We ran HSE06 on F on O's site next to Y on Hf's site in HfZrO4 in Pc (polar orthorhombic phase, Hf and Zr in alternate (001) planes, charge -1, spin 1/2, on the O site with 1 Hf and 2 Zr at a mean 2.11 Å, about C1 symmetry, nucleus: Y with 7 O at 2.15 to 3.00 Å and 1 F at 2.32 Å, part of the defect, 3.9 Å from the atom with the most spin) (remark: hardly checked against measurements for such a metal; this charge is never the stable one; the isotropic part lacks core polarization) and found that its principal ⁸⁹Y hyperfine value (smallest in size) is 0.04 MHz, its principal ⁸⁹Y hyperfine value (middle in size) is 0.09 MHz and its principal ⁸⁹Y hyperfine value (largest in size) is -0.15 MHz.